Computed values

[r²SCAN] NiSi2 (Fm-3m), H trapped at a vacancy of Si (remark: not checked against measurements): log10 of the vacancies per host atom needed to trap half of the H (100 °C) = -17.5, log10 of the vacancies per host atom needed to trap half of the H (400 °C) = -10.1, log10 of the vacancies per host atom needed to trap half of the H (800 °C) = -6.4